Computed values

- NbW2Mo [Fm-3m]: r²SCAN density of states within about 0.2 eV of the Fermi level 0.418 states/eV per atom, mean Fermi velocity 8.174 10⁵ m/s, Drude plasma energy (mean over directions) 7.474 eV, resistivity times mean free path, ρλ (mean over directions) 8.120 10⁻¹⁶ Ω m²
- CdBe3Se2Te2 [#5]: r²SCAN bulk modulus 61 GPa